Simulation summary

formula  symmetry  case  method  quadrupole splitting (Au) [mm/s]  field gradient Vzz (Au) [×10²¹ V/m²]  field gradient's asymmetry (Au)
LaAgAu2Al2  P-3m1  197Au Mössbauer effect  r2SCAN  0.72  6.77  0.00